Simulation summary

Formula	Case	Method	Mean Sc-O bond length [Å]	Shortest intermolecular F-H contact [Å]	Shortest intermolecular F-C contact [Å]	Shortest intermolecular F-F contact [Å]	Shortest intermolecular Sc-F contact [Å]
solid Sc(hfac)3	molecular crystal, space group P-3, 6 formula units per primitive cell, hypothetical packing copied from the Mo analogue	rev-vdW-DF2	2.104	2.40	3.06	2.86	3.92